Simulation summary

Formula; Symmetry; Case; Functional; Result
Cd₂FeHgTe₄; Pmm2; -; DFT (PBEsol); volume 31.9 Å³ per atom
TiPdAu; I4mm; uniaxial strain ∥ [110]: -3%, transverse dimensions constant; r2SCAN+rVV10; "density of states within about 0.2 eV of the Fermi level 0.444 states/eV per atom; mean Fermi velocity 4.205 10⁵ m/s"
Sc₂S₂Te; Immm; -; GW (G0W0@r2SCAN); computed smallest direct gap 2.671 eV
MgMnMo₂O₈; P2; (010) biaxial strain, ε = -0.5%; HSE06 hybrid DFT; "longest distance from O to its first shell of neighbours 2.182 Å; strain normal to the (010) plane 0.526 %"
Cr₃Al₂Ga₂; Cmmm; -; PBEsol+DMFT; "largest lasting moment of a d shell in the paramagnet 2.557 μB; largest instantaneous moment of a d shell 3.069 μB"
ordered In₀.₁₂₅Ga₀.₆₂₅Al₀.₂₅As; C2; at 4.5 GPa; DFT-LDA; computed smallest direct gap 0.779 eV
TaHf₂Cr₄Mo; Pmmm; lattice fixed to that of TaNb₂Cr₄Mo; HSE06 hybrid DFT; computed band gap 0.00 eV
MnNi₇; Cmmm; -; DFT (PBEsol); net moment 0.90 μB per atom
LiInGe; F4̄3m; lattice fixed to that of LiInSn; DFT (PBEsol); "Poisson's ratio (Hill average) 0.062; longitudinal speed of sound in a polycrystal 3.442 km/s; transverse speed of sound in a polycrystal 2.352 km/s; elastic Debye temperature 261.9 K"
Sc₄CPb₂; I4/mmm; -; HSE06 hybrid DFT; bulk modulus 81 GPa
HfTi2C2; P3m1; -; PET-OMat-S (machine-learned potential); volume 13.4 Å³ per atom
Ir3Au5; P4/mmm; on the lattice of Ir3Rh5; DFT (PBEsol); density of states within about 0.2 eV of the Fermi level 1.038 states/eV per atom
RuPdNi₂B₂; Fmm2; (010) biaxial strain, ε = -0.8%; r2SCAN meta-GGA; "longest distance from Pd to its first shell of neighbours 2.827 Å; strain normal to the (010) plane 0.707 %"
PdCo₂Sn₂; Pmma; -; MACE-MPA-0 (machine-learned potential); volume 16.0 Å³ per atom
Na₂BePbP₂; P3m1; -; HSE06 hybrid DFT; computed band gap 0.86 eV
ScPdSn₂; P4/nmm; -; PET-OMat-S (machine-learned potential); energy of formation -0.60 eV per atom